B4N3As in P3m1, no. 156, (0001) in-plane biaxial strain of +2.4%, no out-of-plane cell relaxation by PBEsol => electrical resistivity at 300 K 70.3 μΩ-cm
Ag2CdSiS2Te2 in Fmm2, no. 42 by PET-OMAD-S (machine-learned potential) => E_f -0.25 eV atom⁻¹